DFT results

At the DFT-PBEsol level, a neutral O vacancy (3-fold site) in MgRh2BiO6 [R3] (40-atom cell) (remark: doubtful: the average over energy may be far from the value at the Fermi level itself, and can even change the other way) shows a DOS near EF (about ±0.4 eV) of 0.352 states/eV per atom. According to TASK, Rh₃PtTe₈ [C2/m, monoclinic] has a DOS near EF (about ±0.4 eV) of 0.407 states/eV per atom. According to DFT-PBEsol, Al substituting for Ni (site 1 of 2) in HfTaNi6 [P-6m2] (1 in 18) has a DOS near EF (about ±0.4 eV) of 0.565 states/eV per atom. At the DFT (r2SCAN) level, a neutral Y-on-Cu antisite defect in CaYCu₂Ge₂ [P3̄m1, trigonal] (24-atom simulation cell) shows a DOS near EF (about ±0.4 eV) of 0.340 states/eV per atom. At the HSE03 level, a Ca dopant on a Ba site in Ba₂SrMgO [P4/mmm, tetragonal] (1/12 substitution) shows a DOS near EF (about ±0.4 eV) of 0.670 states/eV per atom. At the DFT-PBEsol level, a Ga dopant on an Al site in Sc₃AlO [Pm3̄m, cubic] (1/8 substitution) shows a DOS near EF (about ±0.4 eV) of 0.638 states/eV per atom. According to DFT-PBEsol, MgPd₄Zn₃ [P4/mmm, tetragonal] has a DOS near EF (about ±0.4 eV) of 0.240 states/eV per atom, a Hill shear modulus of 61.20 GPa, an E_VRH of 161.5 GPa, a c11 of 219.3 GPa, a c12 of 106.3 GPa and a c13 of 129.3 GPa. According to DFT (r2SCAN), Cd₄Sn₄Se₅STe₂ [I4mm, tetragonal] has a DOS near EF (about ±0.4 eV) of 0.148 states/eV per atom and a formation energy referenced to the P4mm phases of Cd₂Sn₂Se₃Te and Cd₂Sn₂S₃Te of 3.552 meV/atom. According to hybrid DFT (HSE06), a neutral In-on-Pt antisite defect in Sc₄PtIn₃ [P4/mmm, tetragonal] (32-atom simulation cell) has a DOS near EF (about ±0.4 eV) of 0.584 states/eV per atom. At the hybrid DFT (HSE06) level, a neutral Ag-site vacancy in BaAgBi [P6̄m2, hexagonal] (24-atom simulation cell) shows a DOS near EF (about ±0.4 eV) of 0.280 states/eV per atom. According to DFT (r2SCAN), an Au dopant on a W site in WP₂ [Cmc2₁, orthorhombic] (with 12.5% gold) (remark: doubtful: the average over energy may be far from the value at the Fermi level itself, and can even change the other way) has a DOS near EF (about ±0.4 eV) of 0.248 states/eV per atom. According to rMS-RPBEl, a Mo dopant on a Ti site in TiRu₂Ni₂Al₃ [Cm, monoclinic] (1/4 substitution) has a DOS near EF (about ±0.4 eV) of 0.517 states/eV per atom.